N segregated to the coincidence interface between Mo(110) and body-centered cubic Ta(110), most stable site, solute coverage 1 per 0.63 nm², surface-cell ratio 9:8, rotation angle 19.5°, Ta strain 1.1% and 1.1% | r²SCAN (remark: an idealized interface, with no sites tried inside the Ta; an atom of the conductor has entered the other material) | shortest N-Ta distance from the solute: 1.98 Å | shortest N-Mo distance from the solute: 2.39 Å | Bader charge of the N solute: -1.78 e | Voronoi volume of the N solute: 9.7 Å³